| crystal | case | method | remark | result |
|---|---|---|---|---|
| gas-phase DI channel e⁻ + CrO₂Br → 2e⁻ + CrOBr⁺ + O | - | CCSD(T)//ωB97X-D3(BJ) | not checked against measurements; some of this molecule's thresholds have a large triples correction; spin-contaminated; a ground state's spin is unsure | thermochemical threshold energy at 0 K 13.82 eV |
| CH₂C(CH₂)O/Cu(111) adsorption system | - | r2SCAN+rVV10//rev-vdW-DF2 | the same calculation in rev-vdW-DF2 missed its lab check | formation energy (against CH4(g), H2O(g) and H2(g)) 3.62 eV |
| free-standing wurtzite (P6_3mc) ZnO(11-20) slab with 10 cation layers | with 1 × (2 N in place of 3 O) per side per cell, in-plane cell area 29 Å² | r2SCAN+rVV10 | not checked against measurements | surface energy (mean of both faces, relative to the crystal and free NH3 and H2O at 0 K) 3.97 J/m²; energy relative to the bulk wurtzite (P63mc) phase and free NH3 and H2O at 0 K 721.5 meV per cation; energy change from the bare film (per 3 O replaced by 2 N, taking up NH3 and giving off H2O, negative if favorable) 4.764 eV; magnitude of the difference between its faces' vacuum levels 0.01 eV; change in ionisation energy from the bare film (from the bulk band edge, mean of both faces) -0.80 eV |
| amorphous oxide with a metal composition of In:Ga:Zn = 4:1:1 | O atom (of those within 4 Å) whose 1s level changes most at an O vacancy holding one H (charge -1; with two electrons trapped on metals) | LAK ΔSCF on r2SCAN geometries | not checked against measurements; a learned potential made the glass; without the cell's charged background, about 0.2 eV higher per unit of positive charge; most sites may ionize in a larger cell; some sites aren't minima in HSE06; some sites include a lasting rearrangement of the glass; most sites are probably less stable than at charge +1 | core-level O 1s binding-energy shift (relative to its element's mean in the defect-free film, mean over 10 sites) -0.41 eV; core-level O 1s binding-energy shift (relative to its element's mean in the defect-free film, lowest of 10 sites) -0.99 eV; core-level O 1s binding-energy shift (relative to its element's mean in the defect-free film, highest of 10 sites) 0.13 eV |
| slab model of the orthorhombic Pca21 ZrO₂ (010) surface (free-standing, 2 cation layers) | polar axis ∥ c, surface O-to-F exchange (2 F per O) at a coverage of 2 exchanged O per 27 Å² on each face | LDA on r2SCAN+rVV10 geometries | not checked against measurements; the film left that phase as it relaxed, and what it became depends on the search; rough, as the bare film leaves this phase | energy change from the bare film (per O replaced by 2 F, taking up HF and giving off H2O, negative if favorable) -2.538 eV |
| second intermediate in the aqueous cleavage of the Hf-O bond of Hf(OH)3-OTi(OH)3 (a cluster model of doped or mixed HfO2) by H2O2 (keeping its O-O bond) | 3 further explicit waters, etchant at 1 mol/L, a path on which the metal first binds the new group; at this point: with the bond whole and a new group other than water on the metal | ωB97M-V/SMD//B3LYP-D4 | - | Hf-O Wiberg bond order (bond to the leaving group) 0.39; intrinsic atomic orbital charge on the central Hf 1.70 e; intrinsic atomic orbital charge on the leaving O -0.79 e |
| a-InGaO (In:Ga = 1:2) | Ga atom (bonded to 4 O; to 5 O without the defect; 2.27 Å from the defect) at an O vacancy (charge 0; the missing O was bonded to 1 In and 3 Ga; nearest metals In at 1.8 Å, Ga at 1.9 Å, Ga at 2.3 Å, Ga at 2.3 Å and Ga at 3.2 Å) | LAK on r2SCAN geometries | such values missed their lab check; a learned potential made the glass | quadrupole coupling C_Q of ⁷¹Ga -18.0 MHz |
| chlorine incorporated in place of oxygen in a low-density amorphous InGaZnO₄ network (mass density 5.53 g/cm³) | fourfold O site in the pristine host with Ga at 1.87 Å and In at 2.11, 2.24 and 2.42 Å, EF = EC, ½Cl₂ and ½O₂ as references | r2SCAN meta-GGA | a learned potential made the glass; not checked against measurements; one site in one model; includes a lasting rearrangement of the glass | formation energy (charge +1) 2.23 eV |